DFT results

According to r2SCAN+rVV10, a zero-bias MIM junction of FE Hf0.5Zr0.5O2(111) (Pca2_1) with Ru(0001) on both sides (6 cation planes thick, ordered alloy, hcp Ru strained to fit the film, abrupt single-domain model, polarization counted from cubic fluorite, with Ge in place of all the outermost cations at its top interface, polarized toward the top interface, at the interface that the polarization points away from) (remark: not checked against measurements; the film became distorted at an interface) has a 2D density of Hf(film)···Ru(electrode) close contacts of 15.5 per nm², a shortest Hf(film)–Ru(electrode) distance of 2.99 Å and a mean interfacial bond length between film Hf and electrode Ru of 3.43 Å.